DFT results

amorphous GaZnO_x (Ga/Zn = 1/5), Zn atom (bonded to 4 O at 1.93 to 2.05 Å), pristine, quenched model 4 / r2SCAN with semicore states (remark: such values missed their lab check; a learned potential made the glass) / electric quadrupole interaction constant C_Q(⁶⁷Zn) 16.1 MHz